Computed values

Task: estimate the HSE06 on r2SCAN+rVV10 geometries result for an unsupported 3-cation-layer Hf0.5Zr0.5O2 (100) slab cleaved from the tetragonal P42/nmc phase (3.6 x 3.6 x 5.2 Å reference cell for hkl, interleaved Hf and Zr planes, uncovered surfaces) (remark: not checked against measurements).
Answer: energy of the crystal that it was cut from relative to the bulk monoclinic (P21/c) phase 124.3 meV per cation

Task: estimate the one-shot HSE06 on r2SCAN+rVV10 orbitals and geometries result for a free-standing (111) film of 5 cation layers cut from polar orthorhombic (Pca21) HfO2 (polar axis c, 1×2 cell, with 1 × (OH⁻ added on the positive face and H⁺ added on the negative face) per 90 Å² cell) (remark: not checked against measurements).
Answer: energy of the crystal that it was cut from relative to the bulk monoclinic (P21/c) phase 71.9 meV per cation

Task: estimate the PBEsol on r2SCAN+rVV10 geometries result for a free-standing (111) film of 5 cation layers cut from non-polar orthorhombic (Pbcn) ZrO2 (indexed on a 5.0 × 5.6 × 5.2 Å cell, with 1 HF taken up on each face per 48 Å² cell) (remark: not checked against measurements).
Answer: energy of the crystal that it was cut from relative to the bulk monoclinic (P21/c) phase 159.5 meV per cation